Simulation summary

When the (10-10) TiPd₂In surface in P6₃/mmc, no. 194 (11.4 Å film) is calculated with HSE06, the calculated VBM–CBM gap is 0.00 eV.